Computed values

We ran r2SCAN on NiIr₄Ga₅ (P4/mmm, #123) and found that its plasma frequency is 4.04 eV, its rms Fermi velocity is 4.77 ×10⁵ m/s, its resistivity times mean free path is 17.5 ×10⁻¹⁶ Ω m², its lowest plasma frequency is 3.69 eV, its highest plasma frequency is 4.20 eV and its resistivity times mean free path along best axis is 16.3 ×10⁻¹⁶ Ω m².